Computed values

According to PET-OMat-S (machine-learned potential), L12 CrNi3 (Pm-3m) has a bulk modulus B of 180 GPa.

At the SevenNet-l3i5 (machine-learned potential) level, monoclinic MgZn2SSe2 (Cm) shows a bulk modulus B of 56 GPa.

According to PET-OMAD-S (machine-learned potential), orthorhombic Sc8P4SeS3 (Fmm2) has a bulk modulus B of 99 GPa.

According to SevenNet-0 (machine-learned potential), Ti6CuTe2 (P-62m) has a bulk modulus B of 117 GPa.

According to r²SCAN, triclinic Mg3CdHgSeTe4 (P1) has a bulk modulus B of 41 GPa.

At the PET-OMat-S (machine-learned potential) level, trigonal PdNi2Au3Sn6 (P-3m1) shows a bulk modulus B of 87 GPa.

According to GGA-PBEsol, tetragonal Ru4RhAl5 (P4/mmm) has a bulk modulus B of 218 GPa.

According to GGA-PBEsol, tetragonal NaLiTe (P4/nmm) has a bulk modulus B of 25 GPa.

At the GGA-PBEsol level, rhombohedral BaPdNiGa (R3m) shows a bulk modulus B of 61 GPa.

At the MACE-MPA-0 (machine-learned potential) level, CaLa2Cu2O6 (I4/mmm) shows a bulk modulus B of 134 GPa.

At the PET-OMat-S (machine-learned potential) level, Co2Zr2TiGe4 (Cm) shows a bulk modulus B of 137 GPa.

At the HSE level, trigonal Li3AcP2 (P-3m1) shows a bulk modulus B of 57 GPa.